First-principles data

PET-MAD-S 1.6 (machine-learned potential) run on SnTiBa₂O₆ (P4/mmm), P = 5 GPa finished: mean atomic volume = 13 A^3/atom
PBE run on LuPrSn6 (P4/mmm), -0.8% biaxial strain in the (001) plane finished: mean atomic volume = 26 A^3/atom